Formula & Space group & Functional & Remark & Formation enthalpy [eV atom⁻¹] \\
\hline
Al5GaNAs5 & P3m1, trigonal & DFT-LDA & - & -0.47 \\
MnAgCuSiTe4 & I-4, tetragonal & r2SCAN meta-GGA & - & -0.22 \\
MgBaSi & P4/nmm, tetragonal & vdW-DF3-opt1 & doubtful: it includes the strain energy of another functional's geometry & -0.46 \\
ordered Si1.5Ge1.5N4 & Cc, monoclinic & r2SCAN meta-GGA & - & -0.72 \\